[RPBE-D3(0) on r2SCAN+rVV10 geometries] isolated NH₃ molecule on an unsupported 1H-MoS₂ monolayer containing a vacancy of one Mo together with all six of its S neighbours, at the top of the permeation barrier (remark: the gas bonds to the opening on its way, and may stay there; the molecule can also react with the sheet): largest absolute site moment pointing against the main moment, in its PAW sphere = 0.32 μB, max. local moment magnitude (PAW sphere) = 0.41 μB